Bi2 Ge1 Se2 Te2, 2D sheet, in-plane uniaxial ε = -1%, ⊥ shortest lattice translation by PBE (remark: doubtful) → vacuum work function 4.4 eV
S4 Ta1 W1, 2D sheet, cell parameters taken from TaWSe$_{4}$ by PBE → vacuum work function 6.0 eV
Mo1 Te2, 2D sheet by LDA → vacuum work function 4.7 eV
Hf1 S8 Sn2 Ta1, 2D sheet, strained -1.5% along both in-plane axes by PBEsol → vacuum work function 5.6 eV